First-principles data

HfZrCO in P4/mmm | DFT-PBEsol | lowest Γ-point phonon frequency excluding acoustic modes (imaginary reported as negative): 161.6 cm^-1 | e-ph resistivity at 300 K (I ∥ ab): 21.57 uOhm cm | c-axis resistivity due to electron-phonon scattering at 300 K: 18.68 uOhm cm | dimensionless electron–phonon coupling λel-ph: 0.834 | electronic mean free path at T = 300 K: 4.710 nm
HfNi2Ga in Fm-3m | DFT (LDA) | DOS within ~0.2 eV of EF: 0.685 states/eV per atom | mean magnitude of the group velocity on the Fermi surface: 3.656 10⁵ m/s